Simulation summary

DFT-HSE06 predicts that Rb2MoO4 (Pnma) has a calculated band gap of 6.2 eV.